{"formula": "gas-phase reaction Ca(NEt2)2 → Ca(NEt2) + NEt2", "xc": "a collision-limit estimate on PBE0-D3(BJ)", "remark": "not checked against measurements", "common logarithm of an upper bound on the high-pressure-limit rate constant in s⁻¹ at 200 °C": -10.3, "common logarithm of an upper bound on the high-pressure-limit rate constant in s⁻¹ at 300 °C": -5.1, "common logarithm of an upper bound on the high-pressure-limit rate constant in s⁻¹ at 400 °C": -1.5}
{"formula": "oxygen vacancy (V_O) in amorphous InGaZnO4 quenched at 270 K/ps", "case": "168-atom model no. 1, EF = E_CBM, chemical potential from ½O2", "xc": "DD-PBE0", "remark": "a learned potential made the glass; not checked against measurements", "formation energy at the most stable site in charge state 0 [eV]": 2.70}
{"formula": "m-phase HfO2(001) on an amorphous SiO2 layer", "case": "O atom (bonded to 2 Si at 1.61 to 1.62 Å with an angle of 129°; 4.8 Å from the defect's centre; 6.1 Å into the amorphous SiO2 from the interface) at interstitial H (charge -1; 5.2 Å into the amorphous SiO2 from the interface) in a stack", "xc": "r2SCAN ΔSCF on HSE06 geometries", "remark": "atoms' shifts narrowly missed their lab check; one small model of the interface", "O 1s chemical shift relative to the same atom in the absence of the defect [eV]": -0.53}
{"formula": "SiH2Cl* dissociation to SiHCl* + H* at the (110) surface of tungsten", "xc": "r2SCAN+rVV10//rev-vdW-DF2", "remark": "the same calculation in rev-vdW-DF2 missed its lab check", "ETS − EIS, with the adsorbed reactant as initial state [eV]": 0.03}
{"formula": "bare Cu(111)", "case": "ordered monolayer of the alkyne C10H18 (R-C≡CH → RCC* + ½ H2, R = octyl), 4.55 molecules per nm², 1 per cell", "xc": "optB88-vdW on rev-vdW-DF2 geometries", "remark": "not checked against measurements; noisy by about 0.05 eV", "substrate workfunction (WF) before SAM deposition [eV]": 5.09}
{"formula": "CHOH(ads) → CH(ads) + OH(ads) on Al-terminated theta-CuAl2(001)", "xc": "RPBE//rev-vdW-DF2", "remark": "not checked against measurements", "surface reaction energy ΔE, each adsorbate in its own cell [eV]": -1.67}
{"formula": "reaction TiBr4* + Si* → TiBr3* + SiBr* on Si-terminated C54-TiSi2(111) precovered with 8.8 Si per nm²", "case": "periodic surface cell of 1.36 square nanometres", "xc": "rev-vdW-DF2", "breaking Ti-Br bond distance at the TS [Å]": 2.66, "Br-Si bond length in the transition state (forming bond) [Å]": 2.79, "abs(ν_imag) at the TS, rigid slab [cm⁻¹]": 61, "q_Bader(ads) at the TS [e]": -0.24, "ΔZPE‡ (forward) [eV]": -0.01}
{"formula": "Al1 Sb1", "sg": "F-43m", "case": "90° Shockley partial dislocation, Burgers vector 1/6⟨112⟩, line along ⟨110⟩, glide plane (111), core structure: glide set, with the single-period reconstruction, dipole array with cores 21 Å apart", "xc": "r²SCAN", "remark": "not checked against measurements; the cell has little or no gap, so it may not be converged", "dislocation core energy per unit length (core radius rc = b), average of the Al and Sb cores [eV/Å]": 0.189, "average line energy of the Al- and Sb-terminated dislocation cores, sum of core, elastic strain and fault terms [eV/Å]": 0.491}
{"formula": "C5H7NO4 dianion in water", "case": "singlet; ligand, in any protonation state: L-glutamate", "xc": "ωB97M-V/SMD//B3LYP-D4 with 12 explicit outer waters", "average combined charge of the outer solvating waters in the intrinsic atomic orbital scheme [e]": -0.72}
{"formula": "non-crystalline In–Ga–Zn oxide with [In]:[Ga]:[Zn] = 4:1:1", "case": "In atom (bonded to 6 O; 2.43 Å from the defect) at interstitial H (charge -1; as a hydroxyl; nearest metals In at 2.4 Å, Zn at 2.6 Å, In at 2.8 Å, In at 2.8 Å and In at 3.1 Å)", "xc": "LAK on r2SCAN geometries", "remark": "such values missed their lab check, which had only other elements; a learned potential made the glass; metals trap two of the electrons, and in HSE06 such forms are almost never as stable as charge +1; includes a lasting rearrangement of the glass", "nuclear quadrupole interaction constant C_Q(¹¹⁵In) [MHz]": -178}
{"formula": "vitreous Ga2O3", "case": "reaction Ga-O + H2O → Ga-OH + H-O of one molecule with one Ga-O bond, product state at one 1.93 Å bond chosen for a low-energy transition state, attacked Ga bonded to 4 O, leaving O bonded to 3 Ga at 93° and 137° to that bond", "xc": "r2SCAN+rVV10", "remark": "a learned potential made the glass; other bonds change too; the molecule falls apart with no barrier", "net atomic charge on the attacked Ga (Bader) [e]": 1.97, "q_Bader(leaving O) [e]": -1.32, "partial charge (Bader) on the molecule's O [e]": -1.32, "net atomic charge of the transferred H from Bader analysis [e]": 0.66}
{"formula": "free-standing (112) slab of tetragonal (P42/nmc) Hf0.5Zr0.5O2 with 8 cation layers", "case": "hkl relative to a 3.6 Å × 3.6 Å × 5.2 Å cell, alternating Hf and Zr cation planes, each surface covered with 2 H2O per 37 Å² cell", "xc": "PBEsol on r2SCAN+rVV10 geometries", "remark": "not checked against measurements; it may have no barrier to the lower form; only metastable", "energy measured from the monoclinic (P21/c) bulk and a reservoir of free H2O at 0 K [meV per cation]": 142.4}